First-principles data

FeNi2Te3 (P21/m) by r2SCAN+rVV10 => Ni–Te nearest-neighbor distance 2.47 angstrom, Fe–Te nearest-neighbor distance 2.62 angstrom
CsMn2F6 (Imma) by r2SCAN+U => Mn–F nearest-neighbor distance 1.90 angstrom, Cs–F nearest-neighbor distance 3.09 angstrom
Ba2La2Mg2TiWO12 (P-3m1) by r2SCAN => W–O nearest-neighbor distance 1.92 angstrom, Ti–O nearest-neighbor distance 1.93 angstrom, Mg–O nearest-neighbor distance 2.00 angstrom, La–O nearest-neighbor distance 2.66 angstrom, Ba–O nearest-neighbor distance 2.82 angstrom
Cl4PRb (C2/m) by r2SCAN+rVV10 => P–Cl nearest-neighbor distance 2.05 angstrom, Rb–Cl nearest-neighbor distance 3.17 angstrom
AlGa2In (Pmmm) by r2SCAN => Ga–Al nearest-neighbor distance 2.80 angstrom, d_NN(In–In) 2.92 angstrom
CaPt2Si (P6222) by r2SCAN => Pt–Si nearest-neighbor distance 2.32 angstrom, Ca–Pt nearest-neighbor distance 3.12 angstrom
CsRbCd2Sb2 (P-3m1) by r2SCAN+rVV10 => Cd–Sb nearest-neighbor distance 2.79 angstrom, Rb–Cd nearest-neighbor distance 3.86 angstrom, Cs–Sb nearest-neighbor distance 4.04 angstrom
MnZn (P4/nmm) by r2SCAN => d_NN(Zn–Zn) 2.64 angstrom, d_NN(Mn–Mn) 2.68 angstrom